First-principles data

With RPBE, we obtain for the (010) surface plane of ScGa2 in Cmmm, No. 65 an adsorption energy of whole H2O in RPBE of -0.55 eV.
Calculations on the (110) surface of B2 TiCo in Pm-3m with RPBE yield an adsorption energy of whole H2O in RPBE of -0.59 eV.
Calculations on the (010) surface plane of eta2-CuAl in C2/m, No. 12 with RPBE yield an adsorption energy of whole H2O in RPBE of -0.17 eV.
With RPBE, we obtain for the (111) surface plane of vasilite (Pd16S7) an adsorption energy of whole H2O in RPBE of -0.51 eV.